Cu2ZnSiSe2S2 (space group C2), temperature: 300 / DFT (r2SCAN) / lattice thermal conductivity along c at 300 K by the Boltzmann equation in r2SCAN 5.24 W/(m K)
Er2NiS (space group R-3m), spin-orbit: if heavy / r²SCAN with the coupling to phonons / Sommerfeld coefficient γ in r2SCAN, with any correction for spin-orbit coupling 11.26 mJ/(mol K²)
SrNi3Ge2 (space group P63/mmc) / DFT (r2SCAN) / net moment 0.00 μB per atom
Tl2CuBr4 (space group P4/mmm) / r²SCAN with the gap of HSE06, with independent particles / film's extinction coefficient k at 193 nm 1.43 / film's refractive index n at 193 nm 2.33
GaSiO3 (space group I41/a), NSP calculation / DFT (r2SCAN) / density 3.08 g/cm³ / cohesive energy 5.59 eV/atom
CsCuTe3 (space group C2/c) / hybrid DFT (HSE06) / energy of formation -0.47 eV per atom
Cu2InBS4 (space group I-4) / hybrid DFT (HSE06) / calculated band gap 2.44 eV
ThRu2Ge2(105) surface (space group I4/mmm) / r²SCAN+rVV10 / work function 3.79 eV
CuNi2TeO6 (space group P1) / Boltzmann equation in the hybrid HSE06 / share of the lattice thermal conductivity that is tunnelling between modes at 300 K by the Boltzmann equation in HSE06 3.35 % / mean width of the phonons, as a share of their frequency, at 300 K by the Boltzmann equation in HSE06 1.88 %
L10-ordered MnGa / r²SCAN+rVV10 / bulk modulus 105 GPa
ZnPo (space group F-43m) / DFT (r2SCAN) / electronic permittivity by r2SCAN 13.00
NiMnSc2O6 (space group P21/c) / DFT (r2SCAN) / bulk modulus 203 GPa
spinel cadmium ferrite (space group Fd-3m) / DFT (r2SCAN) / density 5.79 g/cm³ / energy above competing phases 46 meV/atom / cohesive energy 4.63 eV/atom [lab value: density 5.898 g/cm³ (cubic spinel, ceramic, 298 K, X-ray density)]
HfZnAl2 (space group P4/mmm) / Meep, on r²SCAN / wire-grid extinction ratio at 365 nm 32.0 dB / wire-grid transmittance at 365 nm 66 %
delta′-dititanium nitride (space group I41/amd) / r²SCAN, from the optical spectrum / plasma energy of the free electrons 3.09 eV
SrSn(PO4)2 (space group C2/c) / an optimally tuned hybrid (PBE-based) / tuned share of exact exchange at short range 36.6 % / spread of the Wannier function that it's tuned on 0.90 Å²
BaLaCuS3 (space group Pnma) / hybrid DFT (HSE06) / calculated band gap 1.92 eV
InTeS2 (space group R-3m) / r²SCAN+rVV10 / density 5.05 g/cm³ / energy above competing phases 83 meV/atom / cohesive energy 3.21 eV/atom / states at Fermi level 0.33 per eV per atom
Pd2Se3(010) surface (space group Pbcn) / r²SCAN+rVV10 / surface energy 0.75 J/m²
SrGe4O9 (space group P321) / DFT (r2SCAN) / net moment 0.00 μB per atom
Cu2MgSiSe2S2 (space group C2) / r²SCAN+rVV10 / energy of formation -0.73 eV per atom
ordered Hf0.5Zr0.5N (space group R-3m) / Eliashberg theory (on r²SCAN's linear response, with PBEsol's spin-orbit correction) / coherence length without defects in r2SCAN, with any correction for spin-orbit coupling 52 nm / product of λ and the phonons' mean square energy in r2SCAN, with any correction for spin-orbit coupling 1164 meV² / logarithmic mean energy of the phonons that couple 25.8 meV
BaSiTeO6 (space group P312) / DD-RSH-CAM with spin-orbit coupling / calculated excess of the least direct gap over the band gap by DD-RSH-CAM 0.18 eV
CaSn4Te5 (space group Immm) / hybrid DFT (HSE06) / calculated band gap 0.62 eV